ωB97M-V/SMD//B3LYP-D4 run on acid hydrolysis of the Si–Si bond in the silicon cluster model Si(SiH3)2(OH)-SiH3 by H3O⁺ in aqueous solution, extra explicit H2O: 3, etchant: 1 mol/L, pathway: direct, no adduct (remark: this method missed its lab check; the change with temperature is unreliable; probably too high, as the hydronium must stay beside the bond) finished: maximum Gibbs energy rise from the reactants or any minimum to a later transition state at 80 °C = 172.7 kJ/mol, log10 of the per-bond transition state theory rate in s⁻¹ at 80 °C in 1 M etchant = -12.7, maximum Gibbs energy rise from the reactants or any minimum to a later transition state at 160 °C = 190.4 kJ/mol, log10 of the per-bond transition state theory rate in s⁻¹ at 160 °C in 1 M etchant = -10.0
ωB97M-V/SMD//B3LYP-D4 run on Si-Si bond cleavage in Si(SiH3)3-SiH3 (a cluster model of silicon) by HF2⁻ in aqueous solution, explicit solvation by 3 further H2O, 1 mol dm⁻³ etchant, by an associative mechanism (remark: this method missed its lab check; the change with temperature is unreliable) finished: maximum Gibbs energy rise from the reactants or any minimum to a later transition state at 80 °C = 139.3 kJ/mol, log10 of the per-bond transition state theory rate in s⁻¹ at 80 °C in 1 M etchant = -7.7
ωB97M-V/SMD//B3LYP-D4 run on Ge–Ge scission by F⁻ in aqueous media (germanium modeled as the Ge(GeH3)(OH)2–GeH3 cluster), extra explicit H2O: 3, etchant: 1 mol/L, pathway: direct, no adduct (remark: this method missed its lab check; the change with temperature is unreliable; ωB97M-V's barriers for Ge and SiGe are far above those from measured etch rates) finished: maximum Gibbs energy rise from the reactants or any minimum to a later transition state at 80 °C = 129.3 kJ/mol, log10 of the per-bond transition state theory rate in s⁻¹ at 80 °C in 1 M etchant = -6.3
ωB97M-V/SMD//B3LYP-D4 run on OH⁻-mediated Si–N bond scission in the SiCN model cluster Si(CH3)(NH2)2-NHSiH3 in water, explicit solvation by 3 further H2O, 1 mol dm⁻³ etchant, by an associative mechanism (remark: this method missed its lab check; the change with temperature is unreliable; ωB97M-V's Si-N barriers are far below those from measured etch rates) finished: maximum Gibbs energy rise from the reactants or any minimum to a later transition state at 80 °C = 85.7 kJ/mol, log10 of the per-bond transition state theory rate in s⁻¹ at 80 °C in 1 M etchant = 0.2
ωB97M-V/SMD//B3LYP-D4 run on Si-C bond-breaking step in the aqueous etch of Si(OH)3-CH3 (cluster model of an organosilicate low-k dielectric) by water aided by ethylenediamine, explicit solvation by 3 further H2O, 1 mol dm⁻³ etchant, by an associative mechanism (remark: this method missed its lab check; the change with temperature is unreliable) finished: maximum Gibbs energy rise from the reactants or any minimum to a later transition state at 80 °C = 164.7 kJ/mol, log10 of the per-bond transition state theory rate in s⁻¹ at 80 °C in 1 M etchant = -11.5
ωB97M-V/SMD//B3LYP-D4 run on the aqueous cleavage of the Si-O bond of SiH(OH)2-OSiH3 (a cluster model of hydrogen silsesquioxane) by OH⁻, 3 further explicit waters, etchant at 1 mol/L, associative path (remark: this method missed its lab check; the change with temperature is unreliable) finished: maximum Gibbs energy rise from the reactants or any minimum to a later transition state at 80 °C = 52.1 kJ/mol, log10 of the per-bond transition state theory rate in s⁻¹ at 80 °C in 1 M etchant = 5.2
ωB97M-V/SMD//B3LYP-D4 run on the aqueous cleavage of the Si-O bond of SiF3-OB(OH)2 (a cluster model of borosilicate glass) by HF2⁻, 3 further explicit waters, etchant at 1 mol/L, associative path (remark: this method missed its lab check; the change with temperature is unreliable) finished: maximum Gibbs energy rise from the reactants or any minimum to a later transition state at 80 °C = 27.8 kJ/mol, log10 of the per-bond transition state theory rate in s⁻¹ at 80 °C in 1 M etchant = 8.8
ωB97M-V/SMD//B3LYP-D4 run on the aqueous cleavage of the Ge-Si bond of Ge(OH)2F-SiH3 (a cluster model of SiGe) by F⁻, 3 further explicit waters, etchant at 1 mol/L, associative path (remark: this method missed its lab check; the change with temperature is unreliable; B3LYP-D4 and ωB97M-V disagree, so the saddle may be misplaced; ωB97M-V's barriers for Ge and SiGe are far above those from measured etch rates) finished: maximum Gibbs energy rise from the reactants or any minimum to a later transition state at 80 °C = 167.1 kJ/mol, log10 of the per-bond transition state theory rate in s⁻¹ at 80 °C in 1 M etchant = -11.8
ωB97M-V/SMD//B3LYP-D4 run on Si–Ge bond cleavage in SiH(OH)2-GeH3 (a cluster model of SiGe) by F⁻ in aqueous solution, explicit solvation by 3 further H2O, 1 mol dm⁻³ etchant, by an associative mechanism (remark: this method missed its lab check; the change with temperature is unreliable; ωB97M-V's barriers for Ge and SiGe are far above those from measured etch rates) finished: maximum Gibbs energy rise from the reactants or any minimum to a later transition state at 80 °C = 50.7 kJ/mol, log10 of the per-bond transition state theory rate in s⁻¹ at 80 °C in 1 M etchant = 5.4
ωB97M-V/SMD//B3LYP-D4 run on Si–N bond cleavage by aqueous HF2⁻ in the silicon nitride cluster model Si(NHSiH3)(NH2)2-NHSiH3, explicit solvation by 3 further H2O, 1 mol dm⁻³ etchant, by an associative mechanism (remark: this method missed its lab check; the change with temperature is unreliable; probably overstates the barrier, as another protonated group would leave first; ωB97M-V's Si-N barriers are far below those from measured etch rates) finished: maximum Gibbs energy rise from the reactants or any minimum to a later transition state at 80 °C = 66.3 kJ/mol, log10 of the per-bond transition state theory rate in s⁻¹ at 80 °C in 1 M etchant = 3.1
ωB97M-V/SMD//B3LYP-D4 run on Si-Si scission by HF(aq) (Si model cluster: Si(OH)2F-SiH3), explicit solvation by 3 further H2O, 1 mol dm⁻³ etchant, by an associative mechanism (remark: this method missed its lab check; the change with temperature is unreliable) finished: maximum Gibbs energy rise from the reactants or any minimum to a later transition state at 80 °C = 91.3 kJ/mol, log10 of the per-bond transition state theory rate in s⁻¹ at 80 °C in 1 M etchant = -0.6
ωB97M-V/SMD//B3LYP-D4 run on aqueous cleavage of the Si-N bond of Si(OH)3-NH2 (a cluster model of silicon nitride) by water (helped by NH4⁺), explicit solvation by 3 further H2O, 1 mol dm⁻³ etchant, by an associative mechanism (remark: this method missed its lab check; the change with temperature is unreliable; ωB97M-V's Si-N barriers are far below those from measured etch rates) finished: maximum Gibbs energy rise from the reactants or any minimum to a later transition state at 80 °C = 49.2 kJ/mol, log10 of the per-bond transition state theory rate in s⁻¹ at 80 °C in 1 M etchant = 5.6
ωB97M-V/SMD//B3LYP-D4 run on the aqueous cleavage of the In-O bond of [In(OH)3-OSi(OH)3]⁻ (a cluster model of a silicate of In) by OH⁻, 3 further explicit waters, etchant at 1 mol/L, hydrolysis (remark: this method missed its lab check; the change with temperature is unreliable; continuum solvation is poor at so high a charge; the metal has fewer neighbors than in many solids, so may react far more easily than its film; the metal may hold too few waters; ωB97M-V's barriers on metals are below measured ones; forms with a further bridge, which can be much lower, were left out) finished: maximum Gibbs energy rise from the reactants or any minimum to a later transition state at 80 °C = 34.7 kJ/mol, log10 of the per-bond transition state theory rate in s⁻¹ at 80 °C in 1 M etchant = 7.7
ωB97M-V/SMD//B3LYP-D4 run on Si–N bond rupture upon H3PO4 attack on the silicon nitride model compound Si(NH2)2F-NHSiH3 in aqueous media, explicit solvation by 3 further H2O, 1 mol dm⁻³ etchant, by an associative mechanism (remark: this method missed its lab check; the change with temperature is unreliable; probably overstates the barrier, as another protonated group would leave first; ωB97M-V's Si-N barriers are far below those from measured etch rates) finished: maximum Gibbs energy rise from the reactants or any minimum to a later transition state at 80 °C = 25.8 kJ/mol, log10 of the per-bond transition state theory rate in s⁻¹ at 80 °C in 1 M etchant = 9.1, maximum Gibbs energy rise from the reactants or any minimum to a later transition state at 160 °C = 36.7 kJ/mol, log10 of the per-bond transition state theory rate in s⁻¹ at 160 °C in 1 M etchant = 8.5
ωB97M-V/SMD//B3LYP-D4 run on reaction Si(SiH3)2F-SiH3 + F⁻ (Si-Si cleavage, aqueous, Si cluster model), explicit solvation by 3 further H2O, 1 mol dm⁻³ etchant, by an associative mechanism (remark: this method missed its lab check; the change with temperature is unreliable) finished: maximum Gibbs energy rise from the reactants or any minimum to a later transition state at 80 °C = 82.4 kJ/mol, log10 of the per-bond transition state theory rate in s⁻¹ at 80 °C in 1 M etchant = 0.7
ωB97M-V/SMD//B3LYP-D4 run on the aqueous cleavage of the Si-N bond of Si(NH2)2(OH)-NHSiH3 (a cluster model of silicon nitride) by OH⁻, no further explicit waters, etchant at 1 mol/L, associative path (remark: this method missed its lab check; the change with temperature is unreliable; with so few waters the separated reactants lie too high, so the etchant seems too reactive; ωB97M-V's Si-N barriers are far below those from measured etch rates) finished: maximum Gibbs energy rise from the reactants or any minimum to a later transition state at 80 °C = 71.3 kJ/mol, log10 of the per-bond transition state theory rate in s⁻¹ at 80 °C in 1 M etchant = 2.3